r²SCAN+rVV10 gives CsAgPaS₃ (cesium silver protactinium sulfide) [Cmcm, #63] an electrons per atom (filled shells, Cs 5p) of 6.0, a band centre from the valence band top (filled shells, Cs 5p) of -9.35 eV, an electrons per atom (filled shells, Ag 4d) of 9.7, a band centre from the valence band top (filled shells, Ag 4d) of -5.09 eV, an electrons per atom (filled shells, Pa 6d) of 2.4 and an electrons per atom (filled shells, Pa 5f) of 1.9.
r²SCAN+rVV10 shifted to the HSE06 gap gives KFeSeS [C2] a refractive index at long wavelengths of 2.37, an electronic permittivity of 5.64, a refractive index at 589 nm of 2.72, a birefringence at long wavelengths of 0.267, a birefringence at 589 nm of 0.404 and an onset of direct absorption at 1 per μm of 2.36 eV.
r²SCAN + SOC gives RbIn₂TaCl₈ (rubidium indium tantalum chloride) [P2/m, #10] a valence spin splitting of 0.00 meV, a valence spin splitting coefficient α of 0.00 eV Å, a conduction spin splitting of 0.00 meV and a conduction spin splitting coefficient α of 0.00 eV Å.
r²SCAN gives La₃BeInS₇ (lanthanum beryllium indium sulfide) [P6₃, #173] an elastic constant (C11) of 97.6 GPa, an elastic constant (C12) of 33.0 GPa, an elastic constant (C13) of 37.5 GPa, an elastic constant (C33) of 78.3 GPa and an elastic constant (C44) of 33.0 GPa.
r²SCAN predicts that Ti₅Sb₃ (titanium antimonide) [P6₃/mcm, #193] has a formation energy of -0.54 eV/atom.
r²SCAN + SOC gives CsPdCl₃ (cesium palladium chloride) [Ibam, #72] a valence spin splitting of 0.00 meV, a valence spin splitting coefficient α of 0.00 eV Å, a conduction spin splitting of 0.00 meV and a conduction spin splitting coefficient α of 0.00 eV Å.
r²SCAN+U shifted to the HSE06 gap predicts that ZnFeO(PO₄) [Cc, #9] has a refractive index at long wavelengths of 1.85, an electronic permittivity of 3.42, a refractive index at 589 nm of 1.90, a birefringence at long wavelengths of 0.171, a birefringence at 589 nm of 0.207 and a Abbe number of 21.
r²SCAN gives NiPd₂Zn₅ intermetallic [I4/mmm, #139] a volume of 13.3 Å³/atom.
r²SCAN predicts that Sc4AgAl3 [P4/mmm] has a reflectance (450 nm) of 52 %, a reflectance (550 nm) of 56 %, a reflectance (633 nm) of 59 % and a reflectance (650 nm) of 59 %.
HSE06 gives KPdInCl₆ (potassium palladium indium chloride) [P312, #149] a theoretical least direct gap of 2.78 eV.
r²SCAN predicts that Sr₂LaZn₉ intermetallic [R3̄m, #166] has an elastic constant (C11) of 79.5 GPa, an elastic constant (C12) of 48.6 GPa, an elastic constant (C13) of 40.9 GPa, an elastic constant (C33) of 94.2 GPa, an elastic constant (C44) of 29.1 GPa and an elastic constant (C14) of -3.9 GPa.
r²SCAN gives CaNiIn₅ intermetallic [P4/mmm, #123] a colour CIELAB (L*) of 87, a colour CIELAB (a*) of 0.00, a colour CIELAB (b*) of -1 and a colour CIELAB (C*) of 1.
r²SCAN+rVV10 predicts that C₁₃H₁₀NO₂P [C2, #5] has a volume of 10.4 Å³/atom.
r²SCAN+U predicts that Ba₃NiRuSbO₉ [P3̄m1, #164] has a quadrupole coupling size (Sb) of 12.8 MHz and a highest NQR line (Sb) of 3.61 MHz.
HSE06 gives Rb4SeS [R-3m] a theoretical least direct gap of 2.97 eV and a theoretical band gap with spin-orbit coupling of 2.75 eV.
r²SCAN+U+rVV10 predicts that TlMnBr4 [P-1] has a net magnetic moment of 0.00 μB/atom.